Calculated properties

## tetragonal germania, technetium substitutional on germanium, charge -1, spin 1, about D2h symmetry, nucleus: Ge with 6 O at 1.83 to 1.93 Å, 2.9 Å from the atom with the most spin, mean of 2 alike
DD-PBE0 on HSE06 geometries results
e²qQ/h of ⁷³Ge: -29.0 MHz
Voronoi spin population of the atom: -0.002 electrons